harmonic transition-state theory on RPBE//rev-vdW-DF2 gives the dissociation of adsorbed SiCl3N(CH3)2 into adsorbed N(CH3)2 and SiCl3 on the Si-terminated TaSi2(10-12) surface (remark: the reactant is unbound in this method, so this means little) a log10(kf/s⁻¹) at 200 °C of -4.8, a log10(kf/s⁻¹) at 300 °C of -1.8 and a log10(kf/s⁻¹) at 400 °C of 0.3. harmonic transition-state theory on RPBE//rev-vdW-DF2 predicts that the surface dissociation step HCN* + * → CN* + H* on Al/Co-terminated CoAl(110) has a log10(kf/s⁻¹) at 200 °C of 5.6, a log10(kf/s⁻¹) at 300 °C of 7.0, a log10(kf/s⁻¹) at 400 °C of 8.1, a log10 of the site-normalized backward rate constant in s⁻¹ at unit coverages, 300 °C of 4.4 and a log10 of the reactive uptake coefficient per gas-surface collision at T = 300 °C of 0.0. harmonic transition-state theory on optB88-vdW//rev-vdW-DF2 predicts that the reaction CH3C(O)O* + O* → CH2C(O)O* + OH* on Mo(321) (remark: the same calculation in rev-vdW-DF2 missed its lab check on barriers) has a log10 of the forward rate constant in site⁻¹ s⁻¹ at 200 °C and unit coverages of -0.6, a log10 of the forward rate constant in site⁻¹ s⁻¹ at 300 °C and unit coverages of 1.5, a log10 of the forward rate constant in site⁻¹ s⁻¹ at 400 °C and unit coverages of 2.9 and a log10 of the site-normalized backward rate constant in s⁻¹ at unit coverages, 300 °C of 7.7. harmonic transition-state theory on optB88-vdW//rev-vdW-DF2 predicts that the reaction Ti(N(CH3)2)2* + H* → Ti(N(CH3)2)* + HN(CH3)2* on Si-terminated C49-TiSi2(021) (axes a < c < b) (remark: the same calculation in rev-vdW-DF2 missed its lab check on barriers; the saddle is only one stage's, and another may be higher; DFT didn't follow the whole path) has a log10 of the forward rate constant in site⁻¹ s⁻¹ at 200 °C and unit coverages of -0.9, a log10 of the forward rate constant in site⁻¹ s⁻¹ at 300 °C and unit coverages of 1.8, a log10 of the forward rate constant in site⁻¹ s⁻¹ at 400 °C and unit coverages of 3.7 and a log10 of the site-normalized backward rate constant in s⁻¹ at unit coverages, 300 °C of 4.1. harmonic transition-state theory on rev-vdW-DF2 gives the loss of a single Cl ligand (Al(acac)Cl2* → Al(acac)Cl* + Cl*) on Al3Sc(111) with mixed Al/Sc termination (acac: acetylacetonate) (remark: this method missed its lab check on barriers) a log10(kf/s⁻¹) at 200 °C of 9.6, a log10(kf/s⁻¹) at 300 °C of 10.2, a log10(kf/s⁻¹) at 400 °C of 10.6, a log10 of the site-normalized backward rate constant in s⁻¹ at unit coverages, 300 °C of 10.9 and a log10 of the reactive uptake coefficient per gas-surface collision at T = 300 °C of 0.0. harmonic transition-state theory on RPBE//rev-vdW-DF2 gives the decomposition step of surface-bound cyclic C(CC)CHCHCHCHCH to cyclic C(CC)CCHCHCHCH plus adsorbed H on Ru(10-15) a log10(kf/s⁻¹) at 200 °C of 5.4, a log10(kf/s⁻¹) at 300 °C of 6.7, a log10(kf/s⁻¹) at 400 °C of 7.7 and a log10 of the site-normalized backward rate constant in s⁻¹ at unit coverages, 300 °C of 6.9. harmonic transition-state theory on optB88-vdW//rev-vdW-DF2 predicts that the reaction Al(CH3)3* → Al(CH3)2* + CH3* on Al/Ni-terminated NiAl(110) precovered with 1.2 acac per nm² (1.64 nm² cell, acac: acetylacetonate) (remark: the same calculation in rev-vdW-DF2 missed its lab check on clean surfaces' barriers; may be too fast, as any rise to the separated fragments isn't counted) has a log10(kf/s⁻¹) at 200 °C of 11.1, a log10(kf/s⁻¹) at 300 °C of 11.6, a log10(kf/s⁻¹) at 400 °C of 11.8 and a log10 γ (reaction probability per gas-phase collision with the surface, no blocking by the layer, 300 °C) of 0.0. harmonic transition-state theory on optB88-vdW//rev-vdW-DF2 predicts that the elementary step NH2N* + * → NHN* + H* on Rh(111) (remark: the same calculation in rev-vdW-DF2 missed its lab check on barriers) has a log10(kf/s⁻¹) at 200 °C of 1.3, a log10(kf/s⁻¹) at 300 °C of 3.3, a log10(kf/s⁻¹) at 400 °C of 4.8 and a log10 of the site-normalized backward rate constant in s⁻¹ at unit coverages, 300 °C of 3.6. harmonic transition-state theory on optB88-vdW//rev-vdW-DF2 predicts that the reaction Mo(NH2)(CO)4* → Mo(NH2)(CO)3* + CO* on Mo/N-terminated β-Mo2N(001) (remark: the same calculation in rev-vdW-DF2 missed its lab check on barriers) has a log10(kf/s⁻¹) at 200 °C of 12.3, a log10(kf/s⁻¹) at 300 °C of 12.5, a log10(kf/s⁻¹) at 400 °C of 12.7 and a log10 of the site-normalized backward rate constant in s⁻¹ at unit coverages, 300 °C of 9.7. harmonic transition-state theory on r²SCAN+rVV10//rev-vdW-DF2 gives the reaction MoH2(Cp)* → MoH(Cp)* + H* on Si-terminated hexagonal MoSi2(10-11) (remark: the same calculation in rev-vdW-DF2 missed its lab check on barriers) a log10(kf/s⁻¹) at 200 °C of 10.4, a log10(kf/s⁻¹) at 300 °C of 10.9, a log10(kf/s⁻¹) at 400 °C of 11.3 and a log10 of the site-normalized backward rate constant in s⁻¹ at unit coverages, 300 °C of 8.5. harmonic transition-state theory on r²SCAN+rVV10//rev-vdW-DF2 predicts that the decomposition step of surface-bound cyclic C(CHCH)CHCHCHCH to cyclic C(CHCH)CCHCHCH plus adsorbed H on Ir(211) (remark: the same calculation in rev-vdW-DF2 missed its lab check on barriers) has a log10(kf/s⁻¹) at 200 °C of 7.0, a log10(kf/s⁻¹) at 300 °C of 8.1, a log10(kf/s⁻¹) at 400 °C of 8.9 and a log10 of the site-normalized backward rate constant in s⁻¹ at unit coverages, 300 °C of 2.8. harmonic transition-state theory on rev-vdW-DF2 gives the reaction SiBr3I* → SiBr3* + I* on Si-terminated NbSi2(10-12) (remark: this method missed its lab check on barriers) a log10(kf/s⁻¹) at 200 °C of 11.9, a log10(kf/s⁻¹) at 300 °C of 12.0, a log10(kf/s⁻¹) at 400 °C of 12.1, a log10 of the site-normalized backward rate constant in s⁻¹ at unit coverages, 300 °C of -1.8 and a log10 of the reactive uptake coefficient per gas-surface collision at T = 300 °C of -0.1. harmonic transition-state theory on RPBE//rev-vdW-DF2 gives the reaction Ti(CH3CH(CH2)CH3)I3* → Ti(CH3C(CH2)CH3)I3* + H* on Al-terminated γ-TiAl(110) (remark: further bonds break past the saddle) a log10(kf/s⁻¹) at 200 °C of 0.7, a log10(kf/s⁻¹) at 300 °C of 2.9, a log10(kf/s⁻¹) at 400 °C of 4.5 and a log10 of the site-normalized backward rate constant in s⁻¹ at unit coverages, 300 °C of 5.8. harmonic transition-state theory on r²SCAN+rVV10//rev-vdW-DF2 predicts that dissociation of adsorbed SiCl2F2 into SiCl2F* and F* on Si-terminated CoSi2(111) (remark: the same calculation in rev-vdW-DF2 missed its lab check on barriers) has a log10(kf/s⁻¹) at 200 °C of -0.2, a log10(kf/s⁻¹) at 300 °C of 2.0, a log10(kf/s⁻¹) at 400 °C of 3.5, a log10 of the site-normalized backward rate constant in s⁻¹ at unit coverages, 300 °C of -3.0 and a log10 of the reactive uptake coefficient per gas-surface collision at T = 300 °C of -11.5. harmonic transition-state theory on rev-vdW-DF2 gives the elementary step C2H5* + * → CH3CH* + H* on W(110) (remark: this method missed its lab check on barriers) a log10(kf/s⁻¹) at 200 °C of 9.7, a log10(kf/s⁻¹) at 300 °C of 10.3, a log10(kf/s⁻¹) at 400 °C of 10.7 and a log10 of the site-normalized backward rate constant in s⁻¹ at unit coverages, 300 °C of 5.1. harmonic transition-state theory on r²SCAN+rVV10//rev-vdW-DF2 predicts that the loss of the N(CH3)2 ligand from Al(N(CH3)2)(CH3)2* to form Al(CH3)2* and N(CH3)2* on the Al-terminated (110) surface of Al3Ta (remark: the same calculation in rev-vdW-DF2 missed its lab check on barriers) has a log10(kf/s⁻¹) at 200 °C of 3.9, a log10(kf/s⁻¹) at 300 °C of 5.6, a log10(kf/s⁻¹) at 400 °C of 6.8, a log10 of the site-normalized backward rate constant in s⁻¹ at unit coverages, 300 °C of 8.6 and a log10 of the reactive uptake coefficient per gas-surface collision at T = 300 °C of 0.0.